wolframite-type WMgO4; PBEsol (remark: without LO-TO splitting); highest optical phonon frequency at Γ: 902 1/cm; vs experiment: highest zone-centre phonon 916.8 cm⁻¹ (wolframite, highest Raman-active mode (Ag); infrared modes not listed, Raman spectroscopy)
Sr2GeI6 [R-3m]; optB88-vdW; elastic modulus C13: 13.02 GPa; elastic modulus C33: 26.23 GPa; elastic modulus C44: 9.20 GPa; Hill-averaged Poisson ratio: 0.306
TaLiSe3 [R3c]; r2SCAN+D3(BJ)-ATM (remark: doubtful: the cells may differ in a second way, such as a distortion that only some of them made, so their differences needn't come from the stated change); ε(0): 45.0
Y2OH4 [R-3m]; PBEsol; harmonic mean of the directional hole effective masses: 0.073 m_e; Voigt–Reuss–Hill shear modulus: 67.34 GPa; modulus of elasticity (Hill average): 168.1 GPa; elastic modulus C11: 231.8 GPa; elastic modulus C12: 83.86 GPa
InLiSSe [I212121], +1.5% uniaxial deformation along [100]; r2SCAN; lowest optical phonon frequency at Γ (imaginary shown as negative): 77.31 1/cm; mean high-frequency relative permittivity: 4.982; n_avg (long-wavelength limit, mean over directions): 2.232
In2ZnLa3 [P4/mmm]; r2SCAN; lowest optical phonon frequency at Γ (imaginary shown as negative): 59.56 1/cm
CdAuCsSe2 [Cmme], +1.5% equibiaxial strain in (001), other strain components zero; r2SCAN; lowest optical phonon frequency at Γ (imaginary shown as negative): 25.22 1/cm; mean high-frequency relative permittivity: 4.981; n_avg (long-wavelength limit, mean over directions): 2.232
cubic perovskite NiSrO3; r2SCAN; unit-cell parameter a: 3.796 angstrom; volumetric mass density: 5.897 g cm⁻³; ⟨dNN⟩: 2.055 angstrom; mean separation ⟨d⟩ between strontium and its 12 closest neighbors: 2.685 angstrom
Cs2GeF4Br2 [I4/mmm]; SevenNet-0 (machine-learned potential); cell volume per atom: 29.8 Å³ per atom
ordered MgScMo0.5W0.5O4 [C2/m], at a pressure of 5 GPa; HSE06 (remark: not the ground state); unit-cell parameter a: 10.49 angstrom; cell parameter along the b axis: 6.266 angstrom; c lattice constant: 5.754 angstrom; volumetric mass density: 5.720 g cm⁻³; ⟨dNN⟩: 1.989 angstrom; minimum first-shell coordination distance d_min of Mg: 1.937 angstrom
AlAg4Y [F-43m]; PBEsol (remark: doubtful: the average over energy may be far from the value at the Fermi level itself, and can even change the other way); electronic DOS in a window of about ±0.2 eV centered on the Fermi energy: 0.172 states/eV per atom
Al4Sb3As [R-3m], at 1.5 GPa; r2SCAN; lowest optical phonon frequency at Γ (imaginary shown as negative): 60.93 1/cm
AlPt2MgCa [I-4m2]; PBEsol; ΔHf: -0.85 eV/atom
PbS2 [P42/mnm]; r2SCAN+SOC; calculated energy gap: 0.00 eV
ordered Cd0.25Hg0.25Zn0.5Te [I-4]; HSE06; lowest optical phonon frequency at Γ (imaginary shown as negative): 36.62 1/cm
Sc3AgAl2 [P4/mmm]; SevenNet-l3i5 (machine-learned potential); cell volume per atom: 19.7 Å³ per atom